DFT results

InCoFeZr in F-43m
functional: PET-OMat-S (machine-learned potential)
remark: without LO-TO splitting
top zone-centre optical mode: 218 cm^-1

Sr2NbIrO6 in Fm-3m
functional: DFT (PBEsol)
remark: without LO-TO splitting
top zone-centre optical mode: 842 cm^-1